crystal, theory, remark, result
titanium nitride (100) grown on scandium oxide (100), r²SCAN+rVV10, this method failed a lab check: work of separation, work of separation (WoS) 1.21 J/m^2
trigonal silicon nitride (10-10) grown on VFeSb(110), r²SCAN+rVV10, -, work of separation (WoS) 2.69 J/m^2; d_min (film–substrate) 1.86 Å; interface dipole potential 1.92 eV